Simulation summary

[rev-vdW-DF2] Sn4S5Se3 (No. 1), substitutional I on the Se site (site 1 of 3), 1 in 6 (remark: doubtful: it includes the strain energy of another functional's geometry): substitution energy = -0.19 eV